DFT results

We ran B3PW91 on tetragonal SnHf₂GeO₈ [I4̄m2, #119] and found that its calculated band gap is 5.25 eV.